r²SCAN gives KGeH2F8 (P-1) a m$_h$* at 10° from [1$\bar{1}$$\bar{1}$] of 23 mₑ and a m$_h$* at 13° from [1$\bar{1}$1] of 38 mₑ.